Computed values

crystal, case, functional, remark, "E_coads of both molecules before reaction, negative = bound [eV]", "net reaction energy including product desorption, from separated reactants to separated products [eV]", "E(adsorbed products) − E(separated reactants), before desorption [eV]", energy required to desorb both gaseous products [eV]
α-cristobalite SiO2(101) surface with a single-silanol density of 4.9 nm⁻², "reaction O-Hf(OMe)3* + H2O + H2O → O-Hf(OH)(OMe)2* + MeOH + H2O (co-reactant's ligand exchange; following O-H* + Hf(OMe)4 → O-Hf(OMe)3* + MeOH; the grafted Hf is bonded to one O and one OH of the surface), A = 1.63 nm² per surface cell", r²SCAN+rVV10, not checked against measurements, -1.91, 0.03, -1.54, 1.57